Computed values

* c-HfO2, XPS Hf 4f signal, reference: hafnium, in space group 194: r2SCAN meta-GGA core-electron binding energy (CEBE) measured from the VB top 15.01 eV, core-level shift 0.81 eV, initial-state shift -1.06 eV, screening contribution to the core-level shift 1.87 eV
* monoclinic Ag2CO3, XPS C 1s signal, reference: graphite, in space group 194: r2SCAN meta-GGA core-electron binding energy (CEBE) measured from the VB top 288.42 eV, core-level shift 4.02 eV, initial-state shift 2.89 eV, screening contribution to the core-level shift 1.12 eV
* SrCu2O3 (space group Cmmm), Sr 3d core level, reference: strontium, in space group 225: r2SCAN meta-GGA core-electron binding energy (CEBE) measured from the VB top 131.86 eV, core-level shift -2.34 eV, initial-state shift -3.73 eV, screening contribution to the core-level shift 1.39 eV
* MgB9N (space group R-3m, #166), XPS Mg 2p signal, reference: magnesium, in space group 194: r2SCAN meta-GGA core-electron binding energy (CEBE) measured from the VB top 50.84 eV, core-level shift 1.34 eV, initial-state shift -0.06 eV, screening contribution to the core-level shift 1.40 eV
* Zn2SnSiAs4 (space group I-4), Si 2p core level, reference: silicon, in space group 227: r2SCAN meta-GGA core-electron binding energy (CEBE) measured from the VB top 99.97 eV, core-level shift 1.18 eV, initial-state shift 1.24 eV, screening contribution to the core-level shift -0.06 eV
* Mg3BN3 (space group P4/mmm, #123), XPS N 1s signal: HSE06 hybrid DFT core-electron binding energy (CEBE) measured from the VB top 395.82 eV
* Hf3SiO8 (space group I-42m), Si 2p core level, reference: silicon, in space group 227: r2SCAN meta-GGA core-electron binding energy (CEBE) measured from the VB top 99.57 eV, core-level shift 0.78 eV, initial-state shift -1.05 eV, screening contribution to the core-level shift 1.83 eV
* Y7ScO12 (space group C2/c), Sc 2p core level, reference: scandium, in space group 194: r2SCAN meta-GGA core-electron binding energy (CEBE) measured from the VB top 398.71 eV, core-level shift 0.41 eV, initial-state shift -2.26 eV, screening contribution to the core-level shift 2.67 eV